Calculated properties

formula & system & theory & remark & C_Q (e²qQ/h) of ²H [MHz] & η (EFG) \\
\hline
amorphous mixed oxide of indium, gallium and zinc in the atomic proportions 2:1:1 & H atom (of a hydroxyl; nearest O at 0.978 and 2.07 Å; its O has Ga at 2.12 Å (which has 6 O), In at 2.18 Å (6 O), In at 2.33 Å (6 O)) at interstitial H (charge +1; as a hydroxyl; nearest metals In at 2.6 Å, In at 2.8 Å, Ga at 2.8 Å, In at 2.9 Å and Ga at 3.1 Å) & HSE06 on r²SCAN geometries & such values missed their lab check, which had only other elements; a learned potential made the glass & 0.263 & 0.06 \\
InGaZnO$_{4}$ (amorphous, quench rate = 270 K/ps) & H atom (neighbours Zn at 1.74 Å (which has 4 O), In at 1.98 Å (5 O), Zn at 2.10 Å (4 O); nearest O at 2.43 and 2.51 Å) at interstitial H (charge -1; as H on metal; nearest metals Zn at 1.7 Å, In at 2.0 Å, Zn at 2.1 Å, Ga at 2.7 Å and Ga at 3.4 Å) & DFT (r2SCAN) & such values missed their lab check, which had only other elements; a learned potential made the glass; usually not the lowest form at this charge; the sign means little, as η is near 1 & -0.034 & 0.96 \\
amorphous mixed oxide of indium, gallium and zinc in the atomic proportions 3:1:2 & H atom (neighbours In at 1.81 Å (which has 4 O), In at 2.28 Å (5 O), In at 2.43 Å (5 O); nearest O at 2.48 and 2.73 Å) at an O vacancy holding two H (charge +2; as one H on metal and a hydroxyl; the missing O was bonded to 4 In; nearest metals In at 2.0 Å, In at 2.2 Å, In at 2.3 Å, In at 2.5 Å and Ga at 3.5 Å) & HSE06 on r²SCAN geometries & such values missed their lab check, which had only other elements; a learned potential made the glass; includes a lasting rearrangement of the glass & 0.045 & 0.22 \\
non-crystalline Ga-Zn oxide of metal composition Ga:Zn = 5:1 & H atom (of a hydroxyl; nearest O at 0.996 and 1.74 Å; its O has Ga at 1.90 Å (which has 4 O), Ga at 1.93 Å (5 O)) at an O vacancy holding two H (charge +2; as one H on metal and a hydroxyl; the missing O was bonded to 2 Ga and 2 Zn; nearest metals Ga at 1.8 Å, Zn at 2.2 Å, Ga at 2.3 Å, Zn at 2.5 Å and Ga at 3.2 Å) & DFT (r2SCAN) & such values missed their lab check, which had only other elements; a learned potential made the glass & 0.203 & 0.07 \\
non-crystalline Ga-Zn oxide of metal composition Ga:Zn = 2:1 & H atom (of a hydroxyl; nearest O at 0.974 and 2.04 Å; its O has Ga at 1.98 Å (which has 4 O), Zn at 2.04 Å (4 O), Zn at 2.05 Å (4 O)) at an O vacancy holding two H (charge +2; as one H on metal and a hydroxyl; the missing O was bonded to 3 Ga; nearest metals Ga at 1.6 Å, Ga at 2.0 Å, Ga at 2.3 Å, Zn at 3.1 Å and Ga at 3.2 Å) & DFT (r2SCAN) & such values missed their lab check, which had only other elements; a learned potential made the glass & 0.270 & 0.03 \\
non-crystalline In-Zn oxide of metal composition In:Zn = 1:3 & H atom (of a hydroxyl; nearest O at 1.003 and 1.65 Å; its O has Zn at 2.03 Å (which has 4 O), Zn at 2.04 Å (4 O), Zn at 2.09 Å (4 O)) at interstitial H (charge +1; as a hydroxyl; nearest metals Zn at 2.3 Å, Zn at 2.4 Å, Zn at 2.4 Å, Zn at 2.6 Å and Zn at 2.6 Å) & DFT (r2SCAN) & such values missed their lab check, which had only other elements; a learned potential made the glass & 0.184 & 0.02 \\
amorphous mixed oxide of indium, gallium and zinc in the atomic proportions 1:1:2 & H atom (neighbours Zn at 1.75 Å (which has 3 O), In at 1.90 Å (4 O); nearest O at 2.97 and 2.99 Å) at an O vacancy holding one H (charge +1; as H on metal; the missing O was bonded to 2 In and 2 Zn; nearest metals Zn at 1.9 Å, In at 2.1 Å, In at 2.5 Å, Zn at 3.0 Å and Ga at 3.4 Å) & LAK on r²SCAN geometries & such values missed their lab check, which had only other elements; a learned potential made the glass & 0.048 & 0.54 \\
amorphous mixed oxide of indium, gallium and zinc in the atomic proportions 2:2:1 & H atom (of a hydroxyl; nearest O at 1.001 and 1.62 Å; its O has Ga at 1.93 Å (which has 5 O), In at 2.19 Å (6 O)) at interstitial H (charge -1; as a hydroxyl; nearest metals Ga at 2.3 Å, In at 2.5 Å, In at 2.7 Å, In at 2.9 Å and Zn at 3.2 Å) & LAK on r²SCAN geometries & such values missed their lab check, which had only other elements; a learned potential made the glass; metals trap two of the electrons, and in HSE06 such forms are almost never as stable as charge +1 & 0.182 & 0.12 \\
non-crystalline Ga-Zn oxide of metal composition Ga:Zn = 1:1 & H atom (neighbours Zn at 1.72 Å (which has 4 O), Zn at 1.76 Å (4 O); nearest O at 2.52 and 2.59 Å) at interstitial H (charge -1; as H on metal; nearest metals Zn at 1.7 Å, Zn at 1.8 Å, Ga at 2.5 Å, Zn at 3.1 Å and Ga at 3.3 Å) & LAK on r²SCAN geometries & such values missed their lab check, which had only other elements; a learned potential made the glass; usually not the lowest form at this charge; the sign means little, as η is near 1 & 0.041 & 0.95 \\
amorphous mixed oxide of indium, gallium and zinc in the atomic proportions 10:1:1 & H atom (neighbours In at 1.85 Å (which has 5 O), In at 2.28 Å (4 O); nearest O at 2.57 and 2.78 Å) at interstitial H (charge -1; as H on metal; nearest metals In at 1.9 Å, In at 2.3 Å, In at 2.9 Å, Ga at 3.1 Å and Ga at 3.4 Å) & HSE06 on r²SCAN geometries & such values missed their lab check, which had only other elements; a learned potential made the glass; usually not the lowest form at this charge & 0.036 & 0.47 \\
amorphous mixed oxide of indium, gallium and zinc in the atomic proportions 4:1:1 & H atom (neighbours In at 2.02 Å (which has 5 O), In at 2.14 Å (5 O), In at 2.30 Å (5 O); nearest O at 2.47 and 2.59 Å) at an O vacancy holding one H (charge +1; as H on metal; the missing O was bonded to 3 In and 1 Ga; nearest metals In at 2.2 Å, In at 2.2 Å, In at 2.3 Å, Ga at 2.4 Å and In at 3.1 Å) & HSE06 on r²SCAN geometries & such values missed their lab check, which had only other elements; a learned potential made the glass & 0.025 & 0.51 \\
amorphous mixed oxide of indium, gallium and zinc in the atomic proportions 2:1:2 & H atom (neighbours Ga at 1.71 Å (which has 4 O), In at 2.12 Å (5 O); nearest O at 2.56 and 2.61 Å) at an O vacancy holding one H (charge +1; as H on metal; the missing O was bonded to 3 In and 1 Ga; nearest metals Ga at 1.9 Å, In at 2.2 Å, In at 2.4 Å, In at 2.5 Å and Ga at 3.4 Å) & HSE06 on r²SCAN geometries & such values missed their lab check, which had only other elements; a learned potential made the glass & 0.044 & 0.55 \\
amorphous mixed oxide of indium, gallium and zinc in the atomic proportions 4:2:3 & H atom (of a hydroxyl; nearest O at 0.989 and 1.78 Å; its O has Zn at 1.98 Å (which has 4 O), Zn at 2.05 Å (4 O), Zn at 2.06 Å (4 O)) at interstitial H (charge +1; as a hydroxyl; nearest metals Zn at 2.3 Å, Zn at 2.4 Å, Zn at 2.8 Å, In at 2.9 Å and Zn at 2.9 Å) & DFT (r2SCAN) & such values missed their lab check, which had only other elements; a learned potential made the glass & 0.221 & 0.05 \\
amorphous mixed oxide of indium, gallium and zinc in the atomic proportions 1:3:2 & H atom (of a hydroxyl; nearest O at 1.046 and 1.43 Å; its O has Ga at 1.86 Å (which has 4 O), Ga at 1.87 Å (4 O)) at interstitial H (charge -1; as a hydroxyl; nearest metals Ga at 2.4 Å, Ga at 2.4 Å, In at 2.6 Å, In at 2.6 Å and Ga at 3.0 Å) & LAK on r²SCAN geometries & such values missed their lab check, which had only other elements; a learned potential made the glass; it may ionize in a larger cell; metals trap two of the electrons, and in HSE06 such forms are almost never as stable as charge +1 & 0.099 & 0.13 \\
non-crystalline In-Zn oxide of metal composition In:Zn = 5:1 & H atom (neighbours In at 1.87 Å (which has 5 O), In at 1.92 Å (4 O); nearest O at 2.61 and 2.65 Å) at interstitial H (charge -1; as H on metal; nearest metals In at 1.9 Å, In at 1.9 Å, Zn at 2.8 Å, Zn at 2.9 Å and In at 3.1 Å) & DFT (r2SCAN) & such values missed their lab check, which had only other elements; a learned potential made the glass; usually not the lowest form at this charge; includes a lasting rearrangement of the glass & 0.071 & 0.03 \\
glassy In$_{2}$O$_{3}$ & H atom (of a hydroxyl; nearest O at 0.993 and 1.65 Å; its O has In at 2.20 Å (which has 4 O), In at 2.50 Å (6 O), In at 2.52 Å (6 O)) at interstitial H (charge -1; as a hydroxyl; nearest metals In at 2.3 Å, In at 2.6 Å, In at 2.7 Å, In at 2.8 Å and In at 3.0 Å) & DFT (r2SCAN) & such values missed their lab check, which had only other elements; a learned potential made the glass; it may ionize in a larger cell; metals trap two of the electrons, and in HSE06 such forms are almost never as stable as charge +1; includes a lasting rearrangement of the glass & 0.211 & 0.11 \\